Within r²SCAN, V₄GaGeC₂ (P-6m2, No. 187) is found to have an E_f of -0.59 eV atom⁻¹. InGa₃Al₂As₆(1 0 0) (C2, No. 5) (18.2 Å thin film) was studied in DFT-LDA (remark: doubtful: it includes the strain energy of another functional's geometry), where its surface energy per unit area equals 0.84 J m-2. Substitutional tin on the gallium site in Ca₂Cu₃Ga₂ (C2/m, No. 12) (on 1 of 8 sublattice sites) was studied in GGA-PBEsol, where its substitution energy E_sub equals 0.07 eV. ordered Hg₀.₇₅Zn₀.₂₅S(0 1 0) (Cm, No. 8) (10.1 Å thin film) was studied in r2SCAN+rVV10, where its ionisation energy equals 5.89 eV. Substitutional phosphorus on the oxygen site in Sn₂OF₅ (C2/m, No. 12) (on 1 of 4 sublattice sites) was studied in SevenNet-l3i5 (machine-learned potential), where its substitution energy E_sub equals 4.31 eV. Within HSE, AcCoOsO₆ (P312, No. 149) is found to have a maximum local spin moment of 1.414 μB. Neutral hafnium on the zirconium site in Hf₂ZrSiC₄ (P3m1, No. 156) (32-atom simulation cell) was studied in HSE, where its calculated largest E_g near the Fermi energy equals 1.770 eV and its calculated energy gap between occupied and unoccupied states equals 1.770 eV. Substitutional titanium on the vanadium site in VTaO₄ (I-4m2, No. 119) (on 1 of 5 sublattice sites) was studied in GGA-PBEsol, where its substitution energy E_sub equals -2.04 eV. Pb substituting for Ag in RbKAg2Te2 (P-3m1) (1 in 8) was studied in r2SCAN+rVV10, where its net magnetic moment of the simulation cell (spin only) equals 1 μB and its maximum local spin moment equals 0.344 μB. Substitutional gallium on the silicon site in Ti₄Si₂CN (P-3m1, No. 164) (on 1 of 8 sublattice sites) was studied in GGA-PBEsol, where its DOS near E_F (about ±0.4 eV) equals 0.407 states/eV per atom. chromium gallium carbide MAX phase (P6₃/mmc, No. 194) was studied in r²SCAN, where its DOS near E_F (about ±0.4 eV) equals 0.814 states/eV per atom. Nb₂BAs(11-20) (P6₃/mmc, No. 194) (5.0 Å thin film) was studied in GGA-PBEsol, where its surface energy per unit area equals 2.85 J m-2. Substitutional zirconium on the lanthanum site in CaLa₂Ag₆ (P6/mmm, No. 191) (on 1 of 6 sublattice sites) was studied in GGA-PBEsol, where its DOS near E_F (about ±0.4 eV) equals 0.708 states/eV per atom. Within HSE, ordered Sr₂PtCd₃Al₂.₅Ga₁.₅ (Fmm2, No. 42) is found to have a cell volume per atom of 23.2 Å^3/atom. CoPtSi₂ (P2₁, No. 4) was studied in MACE-MPA-0 (machine-learned potential), where its Hill-averaged shear modulus G_H equals 43.84 GPa, its isotropic Young's modulus in the Voigt–Reuss–Hill (VRH) scheme equals 122.8 GPa, its ν (Hill average) equals 0.401, its aggregate compressional wave velocity V_P equals 5.108 km s⁻¹, its S-wave velocity of the polycrystalline material equals 2.075 km s⁻¹ and its elastic Debye temperature θ_D equals 300.2 K. Within HSE, a neutral Ga-on-Sr antisite in SrAg3Ga2 (P-1) (24-atom cell, from the pure elements) (remark: doubtful: it includes the strain energy of another functional's geometry) is found to have a defect formation energy of 2.37 eV. Within r²SCAN, substitutional hafnium on the zirconium site in Zr₂Ti₃VC₆ (P4/mmm, No. 123) (on 1 of 8 sublattice sites) is found to have a substitution energy E_sub of -0.33 eV. Within HSE, substitutional tin on the iridium site in CsCl-type IrAl (on 1 of 16 sublattice sites) is found to have a DOS near E_F (about ±0.4 eV) of 0.266 states/eV per atom. Within r2SCAN+SOC, ordered CaZn₂In₀.₅Ga₁.₅ (C222, No. 21) is found to have a DOS near E_F (about ±0.4 eV) of 0.314 states/eV per atom. Substitutional tin on the niobium site in ZrNbMoIr (F-43m, No. 216) (25% Sn substitution) was studied in DFT-LDA, where its DOS near E_F (about ±0.4 eV) equals 0.456 states/eV per atom. Within SG4, Pd₅Au₂Zn₂(0 1 0) (C2/m, No. 12) (6.0 Å thin film) is found to have a WF of 4.82 eV. Within MS1, NbPd₃Au₅ (Imm2, No. 44) is found to have a calculated bandgap of 0.00 eV. Within vdW-DF-C09, the (110) surface of KSrBr3 (Cmcm) (12.6 Å film) is found to have an electron affinity of 2.19 eV. The (11-20) surface of SnGe3 (R-3) (15.5 Å film) was studied in r²SCAN, where its surface energy per unit area equals 0.76 J m-2.